Computed values

SrPdAs in P6_3/mmc was studied in PET-OMat-S (machine-learned potential), where its formation enthalpy equals -0.96 eV atom⁻¹. YScO4 in Cm (biaxial ε_∥ = +1%, (010) plane) was studied in DFT (LDA), where its volume per atom equals 11.3 Å³/atom. In6NP4As in R3 (biaxial ε_∥ = -2%, (0001) plane) was studied in GFN1-xTB (tight binding) (remark: without LO-TO splitting), where its highest phonon wavenumber at q = 0 (without LO–TO splitting) equals 391 1/cm. Within vdW-DF3-opt1, LiGeN in P6_3mc is found to have a formation enthalpy of -0.45 eV atom⁻¹. In experiments on unstrained Fe3Al (Fm-3m), the saturation moment per atom is 1.3 μB. Within DFT (LDA), Fe3Al in Fm-3m (+2.4% biaxial strain in the (111) plane) is found to have a net magnetic moment μ of 1.55 μB per atom. Na2ScO6Br in R-3 (on the lattice of Na2ScO6I) was studied in DFT (r2SCAN), where its softest optical mode frequency at q = 0 (negative if unstable) equals 70.40 1/cm. Within DFT-PBEsol, Sc2Pd4ZnGa in P4/mmm is found to have a volume per atom of 15.5 Å³/atom. CsK2Br3 in Immm was studied in DFT (LDA), where its CBM effective mass equals 0.37 m_0. Mg2C3 in C2/m (+1.2% uniaxial deformation along [001]) was studied in hybrid DFT (HSE06), where its volume per atom equals 10.9 Å³/atom. Within DFT (r2SCAN), BaSbH in R3m is found to have a formation enthalpy of -0.75 eV atom⁻¹. Within hybrid DFT (HSE06), BSiAsN4 in R3 is found to have a volume per atom of 12.8 Å³/atom. Within MS-B86bl, Ir2CuAl in P4mm is found to have a volume per atom of 13.2 Å³/atom. CsInI2 in C2/c was studied in PET-OMat-S (machine-learned potential), where its volume per atom equals 54.7 Å³/atom. KTaO3 in Pm-3m (initial space group P4mm) was studied in BEEF-vdW (remark: doubtful: the cell's symmetry or starting geometry may have kept it from a lower structure), where its total-energy difference E − E_Pm-3m equals 0.00 meV atom⁻¹. Within RPA@r2SCAN, NaGaSiO4 in I-4 is found to have a formation enthalpy of -2.53 eV atom⁻¹. Within hybrid DFT (HSE06), Nb2Mn in I4/mcm is found to have a polycrystalline shear wave velocity of 2.428 km/s and a Debye temperature Θ_D from the average sound velocity of 315.2 K.